First-principles data

h-MgO by DFT (r2SCAN) → n-type DOS effective mass 0.38 m₀, conduction band effective density of states N_c at 300 K 5.8e+18 cm⁻³, m_h* 1.1 m₀, effective hole mass for density of states calculations 1.3 m₀, N_v at 300 K 3.7e+19 cm⁻³, E(VB) − E(VB−1) 0.68 eV
MgMo2O7 (P21/c) by DFT (r2SCAN) → n-type DOS effective mass 5.8 m₀, conduction band effective density of states N_c at 300 K 3.5e+20 cm⁻³, energy difference between the first and second conduction bands 0.00 eV, m_h* 17 m₀, effective hole mass for density of states calculations 19 m₀, N_v at 300 K 2.1e+21 cm⁻³
Li8Mn2Pa2O11 (P1) by r2SCAN+U → n-type DOS effective mass 2.4 m₀, conduction band effective density of states N_c at 300 K 9.4e+19 cm⁻³, energy distance to the next-lowest conduction band with the same spin orientation 0.37 eV, exchange splitting between the conduction band minima of the two spin channels 0.14 eV, m_h* 6.8 m₀, effective hole mass for density of states calculations 4.5 m₀
CrTaO4 (Cmmm) by r2SCAN+U → n-type DOS effective mass 1.2 m₀, conduction band effective density of states N_c at 300 K 3.2e+19 cm⁻³, energy distance to the next-lowest conduction band with the same spin orientation 0.75 eV, m_h* 3.0 m₀, effective hole mass for density of states calculations 3.2 m₀, N_v at 300 K 1.5e+20 cm⁻³
SrRb4Br6 (R-3c) by r2SCAN+rVV10 → n-type DOS effective mass 0.37 m₀, conduction band effective density of states N_c at 300 K 5.7e+18 cm⁻³, energy difference between the first and second conduction bands 1.21 eV, m_h* 13 m₀, effective hole mass for density of states calculations 18 m₀, N_v at 300 K 1.9e+21 cm⁻³
AlPtTcHf (F-43m) by DFT (r2SCAN) → n-type DOS effective mass 1.2 m₀, conduction band effective density of states N_c at 300 K 3.3e+19 cm⁻³, energy difference between the first and second conduction bands 0.00 eV, m_h* 0.14 m₀, effective hole mass for density of states calculations 0.46 m₀, N_v at 300 K 7.8e+18 cm⁻³
Zn2HgMgS4 (I-42m) by DFT (r2SCAN) → n-type DOS effective mass 0.21 m₀, conduction band effective density of states N_c at 300 K 2.5e+18 cm⁻³, energy difference between the first and second conduction bands 1.81 eV, m_h* 0.90 m₀, effective hole mass for density of states calculations 2.0 m₀, N_v at 300 K 7.2e+19 cm⁻³
Cd2K2Si2O7 (P-31m) by DFT (r2SCAN) → n-type DOS effective mass 0.42 m₀, conduction band effective density of states N_c at 300 K 6.8e+18 cm⁻³, energy difference between the first and second conduction bands 3.43 eV, m_h* 2.4 m₀, effective hole mass for density of states calculations 4.4 m₀, N_v at 300 K 2.3e+20 cm⁻³
SrCaNi(PO4)2 (P-1) by r2SCAN+U → n-type DOS effective mass 19 m₀, conduction band effective density of states N_c at 300 K 2e+21 cm⁻³, energy distance to the next-lowest conduction band with the same spin orientation 0.11 eV, m_h* 12 m₀, effective hole mass for density of states calculations 9.6 m₀, N_v at 300 K 7.5e+20 cm⁻³
PuNaCl5 (C2/c) by r2SCAN+rVV10 → n-type DOS effective mass 8.3 m₀, conduction band effective density of states N_c at 300 K 6e+20 cm⁻³, energy distance to the next-lowest conduction band with the same spin orientation 0.00 eV, exchange splitting between the conduction band minima of the two spin channels 1.05 eV, m_h* 2.5 m₀, effective hole mass for density of states calculations 3.0 m₀
PdSiF6 (R-3) by DFT (r2SCAN) → n-type DOS effective mass 17 m₀, conduction band effective density of states N_c at 300 K 1.7e+21 cm⁻³, energy distance to the next-lowest conduction band with the same spin orientation 0.01 eV, exchange splitting between the conduction band minima of the two spin channels 3.36 eV, m_h* 18 m₀, effective hole mass for density of states calculations 18 m₀
Cu2Rb3Cl7 (Ccce) by r2SCAN+rVV10 → n-type DOS effective mass 8.9 m₀, conduction band effective density of states N_c at 300 K 6.7e+20 cm⁻³, energy distance to the next-lowest conduction band with the same spin orientation 0.00 eV, m_h* 1.1 m₀, effective hole mass for density of states calculations 1.6 m₀, N_v at 300 K 5e+19 cm⁻³
PuBi2Cs2S6 (C2/m) by r2SCAN+rVV10 → n-type DOS effective mass 11 m₀, conduction band effective density of states N_c at 300 K 8.9e+20 cm⁻³, energy distance to the next-lowest conduction band with the same spin orientation 0.16 eV, m_h* 1.1 m₀, effective hole mass for density of states calculations 1.2 m₀, N_v at 300 K 3.3e+19 cm⁻³
Na3AlSe3 (P21/c) by r2SCAN+rVV10 → n-type DOS effective mass 0.25 m₀, conduction band effective density of states N_c at 300 K 3.2e+18 cm⁻³, energy difference between the first and second conduction bands 1.02 eV, m_h* 2.3 m₀, effective hole mass for density of states calculations 3.8 m₀, N_v at 300 K 1.9e+20 cm⁻³
NaCsSeF6 (P312) by DFT (r2SCAN) → n-type DOS effective mass 2.0 m₀, conduction band effective density of states N_c at 300 K 7.1e+19 cm⁻³, energy difference between the first and second conduction bands 0.29 eV, m_h* 13 m₀, effective hole mass for density of states calculations 12 m₀, N_v at 300 K 1.1e+21 cm⁻³
AmAgRb2Br6 (C2/m) by r2SCAN+rVV10 → n-type DOS effective mass 3.4 m₀, conduction band effective density of states N_c at 300 K 1.6e+20 cm⁻³, energy distance to the next-lowest conduction band with the same spin orientation 2.89 eV, exchange splitting between the conduction band minima of the two spin channels 2.70 eV, m_h* 1.0 m₀, effective hole mass for density of states calculations 1.8 m₀
VRbO3 (Pbcm) by DFT (r2SCAN) → n-type DOS effective mass 7.0 m₀, conduction band effective density of states N_c at 300 K 4.7e+20 cm⁻³, energy difference between the first and second conduction bands 0.00 eV, m_h* 6.0 m₀, effective hole mass for density of states calculations 11 m₀, N_v at 300 K 9.1e+20 cm⁻³
Tm2PbSe4 (Pnma) by r2SCAN+rVV10 → n-type DOS effective mass 4.2 m₀, conduction band effective density of states N_c at 300 K 2.1e+20 cm⁻³, energy difference between the first and second conduction bands 0.00 eV, m_h* 1.0 m₀, effective hole mass for density of states calculations 1.3 m₀, N_v at 300 K 3.8e+19 cm⁻³
SmLuS3 (Cmcm) by DFT (r2SCAN) → n-type DOS effective mass 0.57 m₀, conduction band effective density of states N_c at 300 K 1.1e+19 cm⁻³, energy difference between the first and second conduction bands 0.82 eV, m_h* 0.71 m₀, effective hole mass for density of states calculations 0.85 m₀, N_v at 300 K 2e+19 cm⁻³
GaNa4KO4 (Pbca) by DFT (r2SCAN) → n-type DOS effective mass 0.39 m₀, conduction band effective density of states N_c at 300 K 6.1e+18 cm⁻³, energy difference between the first and second conduction bands 0.41 eV, effective hole mass for density of states calculations 31 m₀, N_v at 300 K 4.4e+21 cm⁻³, E(VB) − E(VB−1) 0.00 eV
V2FeAg2RbO8 (P-3) by r2SCAN+U → n-type DOS effective mass 7.2 m₀, conduction band effective density of states N_c at 300 K 4.8e+20 cm⁻³, energy distance to the next-lowest conduction band with the same spin orientation 0.05 eV, m_h* 4.5 m₀, effective hole mass for density of states calculations 6.6 m₀, N_v at 300 K 4.3e+20 cm⁻³
Nb10Sr22O47 (P1) by DFT (r2SCAN) → n-type DOS effective mass 3.0 m₀, conduction band effective density of states N_c at 300 K 1.3e+20 cm⁻³, energy difference between the first and second conduction bands 0.26 eV, m_h* 10 m₀, effective hole mass for density of states calculations 3.6 m₀, N_v at 300 K 1.7e+20 cm⁻³
TcCsHBr6 (P-1) by r2SCAN+rVV10 → n-type DOS effective mass 9.8 m₀, conduction band effective density of states N_c at 300 K 7.7e+20 cm⁻³, energy distance to the next-lowest conduction band with the same spin orientation 0.06 eV, m_h* 2.8 m₀, effective hole mass for density of states calculations 2.7 m₀, N_v at 300 K 1.1e+20 cm⁻³
HgTl4Br6 (P4/mnc) by r2SCAN+rVV10 → n-type DOS effective mass 0.82 m₀, conduction band effective density of states N_c at 300 K 1.9e+19 cm⁻³, energy difference between the first and second conduction bands 0.31 eV, m_h* 0.69 m₀, effective hole mass for density of states calculations 0.70 m₀, N_v at 300 K 1.5e+19 cm⁻³
YKSe2 (R-3m) by r2SCAN+rVV10 → n-type DOS effective mass 1.4 m₀, conduction band effective density of states N_c at 300 K 4.2e+19 cm⁻³, energy difference between the first and second conduction bands 2.21 eV, m_h* 0.72 m₀, effective hole mass for density of states calculations 1.4 m₀, N_v at 300 K 4.1e+19 cm⁻³
SrP4 (P21/c) by r2SCAN+rVV10 → n-type DOS effective mass 1.4 m₀, conduction band effective density of states N_c at 300 K 4e+19 cm⁻³, energy difference between the first and second conduction bands 0.91 eV, m_h* 0.50 m₀, effective hole mass for density of states calculations 0.51 m₀, N_v at 300 K 9.1e+18 cm⁻³
Ac2H2TeSe (P-3m1) by DFT (r2SCAN) → n-type DOS effective mass 0.34 m₀, conduction band effective density of states N_c at 300 K 5e+18 cm⁻³, energy difference between the first and second conduction bands 0.54 eV, m_h* 2.5 m₀, effective hole mass for density of states calculations 5.0 m₀, N_v at 300 K 2.8e+20 cm⁻³
KRbCs2Br4 (P2/m) by r2SCAN+rVV10 → n-type DOS effective mass 0.38 m₀, conduction band effective density of states N_c at 300 K 5.9e+18 cm⁻³, energy difference between the first and second conduction bands 0.60 eV, m_h* 3.5 m₀, effective hole mass for density of states calculations 6.9 m₀, N_v at 300 K 4.5e+20 cm⁻³
CuNaP2O7 (Cc) by DFT (r2SCAN) → n-type DOS effective mass 6.5 m₀, conduction band effective density of states N_c at 300 K 4.2e+20 cm⁻³, energy difference between the first and second conduction bands 0.27 eV, m_h* 4.5 m₀, effective hole mass for density of states calculations 6.8 m₀, N_v at 300 K 4.4e+20 cm⁻³
PaAuNaTe3 (P21/m) by r2SCAN+rVV10 → n-type DOS effective mass 0.96 m₀, conduction band effective density of states N_c at 300 K 2.4e+19 cm⁻³, energy distance to the next-lowest conduction band with the same spin orientation 0.01 eV, m_h* 27 m₀, effective hole mass for density of states calculations 14 m₀, N_v at 300 K 1.3e+21 cm⁻³
C12H18O4 (Cc) by r2SCAN+rVV10 → n-type DOS effective mass 9.2 m₀, conduction band effective density of states N_c at 300 K 7e+20 cm⁻³, energy difference between the first and second conduction bands 0.00 eV, effective hole mass for density of states calculations 25 m₀, N_v at 300 K 3.1e+21 cm⁻³, E(VB) − E(VB−1) 0.00 eV
Re2CoBa4O12 (R-3m) by r2SCAN+U → n-type DOS effective mass 1.9 m₀, conduction band effective density of states N_c at 300 K 6.4e+19 cm⁻³, energy distance to the next-lowest conduction band with the same spin orientation 0.09 eV, exchange splitting between the conduction band minima of the two spin channels 0.08 eV, m_h* 3.7 m₀, effective hole mass for density of states calculations 6.2 m₀